Simulation summary

| Crystal | Symmetry | Case | Theory | Remark | Result |
|---|---|---|---|---|---|
| rhombohedral lithium niobate | R3c, #161 | W-on-Nb substitution | r2SCAN | this charge state isn't settled | nearest-neighbour W–O distance, charge state -1 1.89 Å; off-center displacement of W (charge state -1) 0.11 Å |
| cubic SrTiO3 | Pm-3m | interstitial W | r2SCAN | - | nearest-neighbour W–O distance, charge state +6 1.79 Å; nearest-neighbour W–O distance, charge state +5 1.88 Å; nearest-neighbour W–O distance, charge state +4 1.91 Å; nearest-neighbour W–O distance, charge state 0 2.08 Å |
| zircon-type hafnium silicate | - | W interstitial | DD-RSH-CAM | - | nearest-neighbour W–O distance, charge state -1 2.14 Å; nearest-neighbour W–O distance, charge state -2 2.15 Å; nearest-neighbour W–O distance, charge state -4 2.15 Å |
| indium gallium zinc oxide (ZnInGaO4) | R3m, #160 | W-on-Zn substitution | HSE06 | this charge state isn't settled | nearest-neighbour W–O distance, charge state +4 1.79 Å; off-center displacement of W (charge state +4) 0.02 Å; nearest-neighbour W–O distance, charge state +3 1.82 Å; off-center displacement of W (charge state +3) 0.11 Å; nearest-neighbour W–O distance, charge state +2 1.92 Å; off-center displacement of W (charge state +2) 0.15 Å |
| sinoite (disilicon dinitride oxide) | - | W interstitial | HSE06 | - | nearest-neighbour W–O distance, charge state +3 2.13 Å; nearest-neighbour W–O distance, charge state +2 2.19 Å; nearest-neighbour W–N distance, charge state +1 2.19 Å; nearest-neighbour W–N distance, charge state 0 2.19 Å; nearest-neighbour W–N distance, charge state -1 2.20 Å; nearest-neighbour W–N distance, charge state -2 2.17 Å |
| rutile tin dioxide | P4_2/mnm, #136 | W-on-Sn substitution | DD-RSH-CAM | - | nearest-neighbour W–O distance, charge state +2 1.90 Å; off-center displacement of W (charge state +2) 0.00 Å; nearest-neighbour W–O distance, charge state +1 1.95 Å; off-center displacement of W (charge state +1) 0.00 Å |
| ferroelectric orthorhombic hafnium oxide | - | W interstitial | DD-RSH-CAM | - | nearest-neighbour W–O distance, charge state +6 1.81 Å; nearest-neighbour W–O distance, charge state +5 1.84 Å; nearest-neighbour W–O distance, charge state +4 1.93 Å; nearest-neighbour W–O distance, charge state +3 2.01 Å; nearest-neighbour W–O distance, charge state +2 2.03 Å; nearest-neighbour W–O distance, charge state +1 2.08 Å |
| ferroelectric LiTaO3 | R3c | W on Ta's site | HSE06 | this charge state isn't settled | nearest-neighbour W–O distance, charge state +1 1.82 Å; off-center displacement of W (charge state +1) 0.01 Å; nearest-neighbour W–O distance, charge state 0 1.83 Å; off-center displacement of W (charge state 0) 0.04 Å; nearest-neighbour W–O distance, charge state -1 1.96 Å; off-center displacement of W (charge state -1) 0.07 Å |
| B-Ta2O5 | C2/c | W on Ta's site | HSE06 | - | nearest-neighbour W–O distance, charge state +1 1.75 Å; off-center displacement of W (charge state +1) 0.02 Å; nearest-neighbour W–O distance, charge state 0 1.76 Å; off-center displacement of W (charge state 0) 0.04 Å; nearest-neighbour W–O distance, charge state -1 1.87 Å; off-center displacement of W (charge state -1) 0.09 Å |
| tetragonal lead titanate | P4mm, #99 | W-on-Pb substitution | r2SCAN | - | nearest-neighbour W–O distance, charge state +4 1.95 Å; off-center displacement of W (charge state +4) 0.44 Å; nearest-neighbour W–O distance, charge state +3 2.07 Å; off-center displacement of W (charge state +3) 0.25 Å; nearest-neighbour W–O distance, charge state +2 1.98 Å; off-center displacement of W (charge state +2) 0.57 Å |
| cuprite cuprous oxide | - | W-on-Cu substitution | r2SCAN | - | nearest-neighbour W–O distance, charge state +1 1.76 Å; off-center displacement of W (charge state +1) 0.34 Å; nearest-neighbour W–O distance, charge state 0 1.77 Å; off-center displacement of W (charge state 0) 0.50 Å; nearest-neighbour W–O distance, charge state -1 1.75 Å; off-center displacement of W (charge state -1) 0.48 Å |
| zirconia (ZrO2) | Pca2_1, #29 | W-on-Zr substitution | DD-RSH-CAM | - | nearest-neighbour W–O distance, charge state +2 1.79 Å; off-center displacement of W (charge state +2) 0.04 Å; nearest-neighbour W–O distance, charge state +1 1.92 Å; off-center displacement of W (charge state +1) 0.04 Å; nearest-neighbour W–O distance, charge state 0 2.02 Å; off-center displacement of W (charge state 0) 0.06 Å |
| corundum-type gallium oxide | - | W interstitial | HSE06 | this charge state isn't settled | nearest-neighbour W–O distance, charge state +6 1.79 Å; nearest-neighbour W–O distance, charge state +5 1.82 Å; nearest-neighbour W–O distance, charge state +4 1.85 Å; nearest-neighbour W–O distance, charge state +3 2.00 Å; nearest-neighbour W–O distance, charge state +2 2.08 Å |
| PZT 50/50 (Pb2ZrTiO6) | R3m, #160 | W-on-Ti substitution | r2SCAN | - | nearest-neighbour W–O distance, charge state +2 1.86 Å; off-center displacement of W (charge state +2) 0.04 Å; nearest-neighbour W–O distance, charge state +1 1.85 Å; off-center displacement of W (charge state +1) 0.06 Å; nearest-neighbour W–O distance, charge state 0 1.96 Å; off-center displacement of W (charge state 0) 0.07 Å |
| corundum (alumina) | - | W interstitial | HSE06 | the guest may have taken a host atom's site | nearest-neighbour W–O distance, charge state +5 1.84 Å; nearest-neighbour W–O distance, charge state +4 1.90 Å; nearest-neighbour W–O distance, charge state +3 2.01 Å |
| bixbyite dysprosium oxide | - | W interstitial | r2SCAN | - | nearest-neighbour W–O distance, charge state +6 1.93 Å; nearest-neighbour W–O distance, charge state +5 1.93 Å; nearest-neighbour W–O distance, charge state +3 2.13 Å; nearest-neighbour W–O distance, charge state +2 2.17 Å; nearest-neighbour W–O distance, charge state +1 2.23 Å; nearest-neighbour W–O distance, charge state 0 2.28 Å |
| hexagonal lanthanum oxide | - | W-on-La substitution | r2SCAN | - | nearest-neighbour W–O distance, charge state -1 1.98 Å; off-center displacement of W (charge state -1) 1.05 Å; nearest-neighbour W–O distance, charge state -3 1.94 Å; off-center displacement of W (charge state -3) 0.61 Å |
| HZO (HfZrO4) | P2_1, #4 | W-on-Hf substitution, an ordered alloy | r2SCAN | - | nearest-neighbour W–O distance, charge state 0 2.04 Å; off-center displacement of W (charge state 0) 0.05 Å; nearest-neighbour W–O distance, charge state -1 2.07 Å; off-center displacement of W (charge state -1) 0.31 Å; nearest-neighbour W–O distance, charge state -2 2.07 Å; off-center displacement of W (charge state -2) 0.55 Å |
| zeta-niobium pentoxide | - | W-on-Nb substitution | r2SCAN | this charge state isn't settled | nearest-neighbour W–O distance, charge state 0 1.75 Å; off-center displacement of W (charge state 0) 0.08 Å |
| ceria (CeO2) | - | W-on-Ce substitution | HSE06 | this charge state isn't settled | nearest-neighbour W–O distance, charge state +3 1.81 Å; off-center displacement of W (charge state +3) 0.16 Å |